Formula; Space group; Case; Theory; Result
CdHg5Te6; No. 5; ε_biax = +3% in the (001) plane; GLLB-SC; hole mass (harmonic mean over directions) 0.734 m_e
Co21Cd2B6; No. 225; -; DFT-PBE; volume 10.2 Å³/atom
benitoite-type BaZrSi3O9; -; -; DFT-HSE06; computed smallest direct gap 6.500 eV
Hf3Zr; Pmm2; at 1 GPa; r²SCAN+SOC; computed band gap 0.00 eV